First-principles data

trigonal BaMnO₂ (P3₁21) | r2SCAN+U | calculated minimum direct energy gap: 2.16 eV | calculated Eg (with SOC): 1.94 eV
Mg2WSe5 (P1) | r2SCAN+rVV10 | calculated minimum direct energy gap: 0.88 eV
orthorhombic CuCdAlTe₃ (P222₁), spin polarisation off | r2SCAN+rVV10 | calculated minimum direct energy gap: 1.02 eV
orthorhombic SnRu₂Se₄ (Pnma) | r2SCAN+rVV10 | calculated minimum direct energy gap: 0.44 eV
ramsdellite MnO₂ (Pnma) | r2SCAN+U | calculated minimum direct energy gap: 1.85 eV [observed: MnO2 (β, P42/mnm): band gap 0.26 eV]
orthorhombic B₄C (Cmc2₁) | DFT-HSE06 | calculated minimum direct energy gap: 4.28 eV [observed: B4C (R-3m): band gap 2.09 eV (boron carbide, exact stoichiometry not stated; later revised value)]
SrAuSnF7 (P-1) | DFT-r2SCAN | calculated minimum direct energy gap: 1.11 eV
Sc2GaO4 (R3m) | DFT-r2SCAN | calculated minimum direct energy gap: 3.11 eV
BaLaNbO5 (P-1) | DFT-r2SCAN | calculated minimum direct energy gap: 3.11 eV
trigonal Cs₂SrCdI₆ (P-3m1) | r2SCAN+rVV10 | calculated minimum direct energy gap: 2.70 eV
Cs2(O3)2(O2)Cl2 (Cmmm) | DFT-HSE06 | calculated minimum direct energy gap: 1.49 eV | calculated Eg (with SOC): 1.47 eV
tetragonal GaVO₄ (I-4) | DFT-HSE06 | calculated minimum direct energy gap: 5.25 eV